tetragonal La3Mn2As2F7 (P4mm) by r2SCAN+U -> crystallographic density Dx 4.76 g/cm^3
Heusler Cu2ZrAl by r²SCAN -> crystallographic density Dx 6.82 g/cm^3, energy relative to competing phases 3 meV atom⁻¹, atomization energy per atom 4.66 eV atom⁻¹, electronic DOS g(EF) 0.30 per eV per atom
orthorhombic KBiTiS4 (Pmma) by r2SCAN+rVV10 -> crystallographic density Dx 3.69 g/cm^3, energy relative to competing phases 58 meV atom⁻¹, atomization energy per atom 4.09 eV atom⁻¹
trigonal RbNa3Pt2C4 (P-3m1) by r2SCAN+rVV10 -> crystallographic density Dx 4.83 g/cm^3, energy relative to competing phases 101 meV atom⁻¹, atomization energy per atom 4.77 eV atom⁻¹
tetragonal ScAgSn2 (P4/mmm) by r²SCAN -> crystallographic density Dx 7.50 g/cm^3, energy relative to competing phases 55 meV atom⁻¹, atomization energy per atom 3.67 eV atom⁻¹, electronic DOS g(EF) 0.44 per eV per atom
KPdCrF6 (P4/nmm) by r2SCAN+U -> crystallographic density Dx 3.83 g/cm^3, energy relative to competing phases 36 meV atom⁻¹
GdIr2B2 (I4/mmm) by r²SCAN -> crystallographic density Dx 13.05 g/cm^3, energy relative to competing phases 74 meV atom⁻¹, atomization energy per atom 6.88 eV atom⁻¹, electronic DOS g(EF) 0.27 per eV per atom
hexagonal TaVGeC (P63mc) by r²SCAN -> crystallographic density Dx 10.12 g/cm^3, energy relative to competing phases 22 meV atom⁻¹, atomization energy per atom 6.55 eV atom⁻¹, electronic DOS g(EF) 0.38 per eV per atom